Simulation summary

When rhombohedral Ag₂ZnIn in No. 160 is calculated with r2SCAN, the basal-plane resistivity due to electron-phonon scattering at room temperature is 8.452 μΩ·cm, the phonon resistivity ρph parallel to c at room temperature is 10.88 μΩ·cm, the electron-phonon coupling strength λ is 0.467 and the electronic mean free path at room temperature is 11.96 nm.